Calculated properties

Co (cobalt metal) [P6$_{3}$/mmc, No. 194], N atoms dispersed at random in the lattice interstices, 12.0 per 100 host sites, ferromagnetic initial configuration / GGA-PBEsol / d$_{min}$(N–N): 2.53 Å / shortest N–Co distance: 1.77 Å / d$_{min}$(Co–Co): 2.32 Å